We ran DFT (LDA) on a 2D sheet of MoReS3Se (P2/m, No. 10) (thickness 1 layer) and found that its N(E) within ~0.2 eV of E_F is 0.525 states/eV per atom.

When ordered Hf1.5Zr0.5BiAs (P3m1, No. 156) is calculated with DFT-HSE06, the N(E) within ~0.2 eV of E_F is 0.201 states/eV per atom.

We ran DFT-HSE06 on a (10-10)-oriented film of CrPdP (~11 Å thick, outermost Cr replaced by W) and found that its N(E) within ~0.2 eV of E_F is 0.301 states/eV per atom, its DOS spin polarization near E_F is 13.68 % and its largest atomic spin magnetic moment is 3.442 Bohr magnetons.

We ran DFT-HSE06 on an AuZn4Ga(110) slab (P4/mmm, No. 123) (4.8 Å slab) (remark: doubtful) and found that its N(E) within ~0.2 eV of E_F is 0.339 states/eV per atom.

We ran DFT-HSE06 on a (101)-oriented film of LaY2Sc2 (around 12 Å in thickness, indices relative to the ordered structure's axes) and found that its N(E) within ~0.2 eV of E_F is 0.925 states/eV per atom.

We ran r²SCAN+rVV10 on Ti3W4 (Fmm2, No. 42) and found that its N(E) within ~0.2 eV of E_F is 1.111 states/eV per atom.

We ran DFT (LDA) on Ca2Cu2Si (C2/c, No. 15) and found that its N(E) within ~0.2 eV of E_F is 0.354 states/eV per atom.

When an Ag5Se2S(100) slab (Imm2, No. 44) (6.6 Å slab) is calculated with DFT-HSE06, the N(E) within ~0.2 eV of E_F is 0.249 states/eV per atom.